Within r2SCAN+rVV10, Fm-3m BaTe(100) deposited on Fm-3m Mg2Ge(110) is found to have a work per unit area to separate the interface into two free surfaces of 0.498 J m-2, a shortest nearest-neighbour distance across the interface of 3.09 angstrom and an interface dipole potential of -1.21 eV.
Within r2SCAN+rVV10, F-43m BeSe(110) deposited on Fd-3m Ge(110), lattice match 2 is found to have a work per unit area to separate the interface into two free surfaces of 0.746 J m-2, a shortest nearest-neighbour distance across the interface of 2.29 angstrom and an interface dipole potential of 0.119 eV.